Calculated properties

HfO$_{2}$($\bar{1}$11) (monoclinic, hydroxylated, 2.3 terminal OH nm⁻² + 2.3 bridging OH nm⁻²), Br atom (bonded to Br; accepting an H bond from O) of intact adsorbed Br2, surface coverage 0.76 nm⁻² by r2SCAN ΔSCF on r2SCAN+rVV10 geometries (remark: not checked against measurements) => Br 3d5/2 core-level shift with respect to Br bound to another Br in gaseous Br$_{2}$ -2.97 eV, initial-state part of the Br 3d5/2 XPS chemical shift relative to bromine bonded to one neighboring bromine in Br$_{2}$ vapor -1.04 eV, final-state term of the Br 3d5/2 CLS (ref. Br bound to Br in gas-phase Br$_{2}$) -1.93 eV
Ir [Fm-3m], randomly placed Mo atoms on Ir sites, 2.9 per 100 lattice sites, atoms at rest, averaged over directions by LDA + Kubo-Greenwood on PBEsol geometries (remark: spin-orbit coupling, which is left out, would probably raise it) => residual resistivity ρ$_{0}$ 5.1 μΩ-cm, residual resistivity per unit defect concentration 1.8 μΩ cm per % of sites
surface reaction N$_{2}$H$_{4}$(ads) + Cl(ads) → NH$_{2}$NH(ads) + HCl(ads) on Rh(211) bearing 5.6 preadsorbed Cl per nm², surface cell area 1.07 nm² by rev-vdW-DF2 => length of the breaking N-H bond in the transition state 2.43 Å, forming H-Cl bond distance at the TS 1.33 Å, ν$_{imag}$ of the transition state (magnitude, slab frozen) 432 cm⁻¹, net Bader charge of the adsorbate at the transition state 0.04 e, zero-point vibrational energy correction to the forward reaction barrier -0.17 eV
Mo(110)(2×1)-O at half-monolayer coverage, threefold-hollow sites, one impact of a neutral 35 eV Ar atom, normal incidence, aimed 0.1 Å from the highest atom (O), path passing 0.10 Å from O 1.1 Å above the top and 1.65 Å from Mo at the top, slab at 0 K, at peak force on the projectile by RPBE on r2SCAN geometries (remark: not checked against measurements; one trajectory, not a mean) => potential energy change ΔE$_{pot}$ from the resting slab and far-off projectile 17.13 eV
α-quartz SiO2 [P3221], interstitial Ir, charge 0, spin 1/2, about C1 symmetry, nucleus: Ir with 2 O at 1.97 to 2.11 Å and 1 Si at 2.25 Å, part of the defect and with the most spin by r2SCAN on HSE06 geometries => spin-up minus spin-down electron count in the atom's Voronoi cell 0.874 electrons
ZrO$_{2}$:S in the polar Pca21 orthorhombic phase, 6.25% anion-site substitution, stress-free Zr$_{32}$O$_{60}$S$_{4}$ supercell, uniform ferroelectric switching through the tetragonal phase by HSE06 on r2SCAN+rVV10 geometries (remark: not checked against measurements; the tetragonal structure is distorted) => energy barrier for polarization reversal 95.5 meV per formula unit
hydroxylated α-Al2O3(0001), with 15.3 bridging OH per nm², reaction O-H* + O-In(OH)2* → (O)2In(OH)* + H2O (condensation; following O-H* + InMe3 → O-InMe2* + CH4 and then O-InMe2* + H2O → O-InMe(OH)* + CH4 and then O-InMe(OH)* + H2O → O-In(OH)2* + CH4; the grafted In is bonded to one O and two OH of the surface), 1.37 nm² cell by r2SCAN+rVV10 => TS bond length of the new H-O bond 1.15 Å, TS bond length of the scissile O-H bond 1.30 Å, TS bond length of the scissile In-O bond 2.26 Å, TS imaginary frequency (lower bound) 575 cm⁻¹
AsH3 adsorbed on bare TiN(111), ending in Ti, coverage 1.08 per nm², intact by r2SCAN+rVV10 (remark: this method missed its lab check; the slab's magnetism is unchecked; the slab's magnetism is probably much exaggerated; at best metastable, as a reacted form is lower in r2SCAN+rVV10) => adsorption energy, negative when adsorption is favourable -1.02 eV
wurtzite AlN [P63mc], vacancy of N next to interstitial H, charge -1, C1 but nearly Cs symmetry, local vibrational mode: the 3rd highest of 3 by HSE06 at r2SCAN's lattice => wave number within the harmonic approximation 1138 cm⁻¹
vanadium aluminum carbide [P6$_{3}$/mmc], N$_{i}$, most favorable position, N surrounded by 3 Al and 2 V atoms, supplied by NH$_{3}$ decomposition with H$_{2}$ evolution by RPBE on rescaled r2SCAN geometries (remark: not checked against measurements) => solution energy without ZPE correction 0.58 eV, solution energy with zero-point vibrational energy (ZPVE) evaluated at the r2SCAN level 0.19 eV
amorphous Ga$_{2}$O$_{3}$ with an O vacancy, 180-atom model no. 1, E$_{F}$ = E$_{CBM}$, chemical potential from ½O$_{2}$ by HISS (remark: a learned potential made the glass; not checked against measurements) => sum of the lowest formation energy and the long-range migration barrier, charge +2 6.79 eV
hydroxylated hexagonal La$_{2}$O$_{3}$(0001) with a surface OH concentration of 10.0 × 10¹⁴ cm⁻², C atom (in C6H6N; bonded to H and 2 C; one of 5 alike) of the adsorbed product of the step OH* + aniline → NHPh* + H2O, surface coverage 0.83 nm⁻² by HSE06 ΔSCF on r2SCAN+rVV10 geometries (remark: its lab check passed, but had no case like this; one of several forms of this termination; the surface is metastable, as it has a lower form; the product may have lower forms; a little less sure, as it converged slowly) => BE(C 1s) relative to E$_{vac}$ of the surface prior to adsorption (single-line experimental calibration) 287.99 eV
gas-phase dissociative electron attachment e⁻ + SbCl2(NEt2) → SbCl2 + NEt2⁻ by r2SCAN-D4//ωB97X-D3(BJ) (remark: not checked against measurements) => thermochemical threshold E$_{th}$(0 K) 1.55 eV
RhAl [Pm-3m], Cu migration by the vacancy mechanism, on Al's site, paired with a vacancy of Al by PBEsol on r2SCAN geometries (remark: the same calculation in r2SCAN missed its lab check) => activation energy of diffusion at a fixed vacancy concentration 2.53 eV
Si$_{0.5}$Ge$_{0.5}$(100) passivated with OH on the Si end and H on the Ge end of every dimer, switching sides from one dimer to the next in the row, F atom (in F6Mo; bonded to Mo, and to Si of the surface) of reacted MoF6 (split into F5Mo (on Ge) and F (on Si)), surface coverage 0.82 nm⁻² by HSE06 ΔSCF on r2SCAN+rVV10 geometries (remark: its lab check passed, but had no case like this; one random arrangement of the alloy; other products may be lower) => BE(F 1s) relative to E$_{vac}$ of the surface prior to adsorption (single-line experimental calibration) 690.59 eV
As dangling bond (backed by one Al, one Ga and one In) near the interface of Al$_{2}$O$_{3}$ on As-terminated In$_{0.5}$Ga$_{0.5}$As(001), 1.0 Å into the In0.5Ga0.5As from interface 2, the lower As-terminated (001) face of In0.5Ga0.5As against Al2O3, total charge 0, reaction: As-H + HCl → As-Cl + H2 by r2SCAN+rVV10 (remark: one path at one site in one model; an end point may not be fully relaxed; more than one step, with one saddle converged; not checked against measurements) => relative energy of the transition structure (zero: neutral passivated defect alone + gaseous HCl) 1.14 eV
MoCl$_{5}$ adsorbed on (112)-oriented, Si-terminated tetragonal MoSi$_{2}$ after prior adsorption of 4.8 Cl atoms/nm², surface cell area 1.24 nm² by r2SCAN+rVV10//rev-vdW-DF2 (remark: the same calculation in rev-vdW-DF2 missed its lab check on clean surfaces; the surface itself rearranges; the layer rearranges into a higher form than its reference, and a lower one may exist; it may split as it lands; an adsorbed state may be short-lived) => adsorption energy difference from the bare surface (positive if weaker) 2.15 eV
amorphous Al3O3N, one triplet O2 molecule, at one cell's bottleneck, centred 1.4 Å from the nearest atom of the undisturbed glass, closest contact O to Al 2.03 Å by r2SCAN+rVV10 (remark: not checked against measurements; a learned potential made the glass; bonds of the glass change; the search can miss sites where the gas takes an electron or reacts; for the intact gas, which may also react with the glass; the gas reacts beyond the saddle; the gas is partly an ion, which semilocal DFT favours; some of the gas's spin passes to the glass; another electronic state may be lower) => energy barrier for diffusion along the easiest path through the glass (highest point minus lowest-energy site) 3.08 eV
cobalt disilicide [Fm$\bar{3}$m], Cr$_{Si}$ by PBEsol on r2SCAN geometries (remark: not checked against measurements) => heat of solution of chromium (references: bulk Cr and bulk Si) 0.87 eV
monoclinic zirconium dioxide, (Ga$_{Zr}$–Ge$_{Zr}$) defect complex, charge 0, spin 1/2, about C1 symmetry, nucleus: Zr with 7 O at 2.07 to 2.24 Å, 3.89 Å from the atom with the most spin by PBEsol on HSE06 geometries (remark: a lower, rearranged state exists; the isotropic part lacks core polarization) => b(⁹¹Zr) (axial hf coupling, A∥ = a + 2b) -1.23 MHz
amorphous InGaZnO_x (In/Ga/Zn molar ratio 2/1/2), Zn atom (bonded to 5 O at 1.96 to 2.17 Å), pristine, quenched model 7 by HSE06 on r2SCAN geometries (remark: such values missed their lab check; a learned potential made the glass) => ⁶⁷Zn C_Q -8.6 MHz
fluorinated anatase TiO$_{2}$(001) with 4.7 terminal F per nm², after replacement of 3.1 O per nm² by 2 F each, reaction O(surface) + 2 HF(g) → 2 F(surface) + H2O(g), 1.28 nm² surface cell by RPBE//r2SCAN+rVV10 (remark: not checked against measurements; a rebuilt layer, which a real surface needn't reach) => cumulative average reaction energy up to this coverage, starting from zero -0.81 eV, mean energy change of the reaction on going from 2.3 nm⁻² to this coverage -0.98 eV
vapor-phase ligand metathesis of WH$_{3}$Cl$_{2}$ with SiH$_{4}$ giving WH$_{4}$Cl and SiH$_{3}$Cl by ωB97X-D3(BJ) => d(W–H) of the new bond in the first product 1.70 Å, BO_Mayer(W–H) of the new bond in product 1 0.98, net atomic charge of W in the first product by Hirshfeld partitioning 0.42 e, distance between the newly bonded Si and Cl atoms in the second product 2.05 Å, Mayer bond index for the Si-Cl bond formed in the second product 1.13, Hirshfeld partial charge q(Si) in the second product 0.34 e
WOF$_{3}$* → WOF$_{2}$* + F* on O-precovered, Si-terminated tetragonal WSi$_{2}$(112) (12.9 O/nm²), surface cell area 1.24 nm² by harmonic transition-state theory on r2SCAN+rVV10//rev-vdW-DF2 (remark: the same calculation in rev-vdW-DF2 missed its lab check on clean surfaces' barriers; the surface itself rearranges; the layer rearranges into a higher form than its reference, and a lower one may exist; may include a further rebuilding of the surface; may be too fast, as any rise to the separated fragments isn't counted; a reactant or product has no intact minimum; further bonds break past the saddle) => base-10 logarithm of the forward reaction rate constant in s⁻¹ at 200 °C 12.4, base-10 logarithm of the forward reaction rate constant in s⁻¹ at 300 °C 12.4, base-10 logarithm of the forward reaction rate constant in s⁻¹ at 400 °C 12.5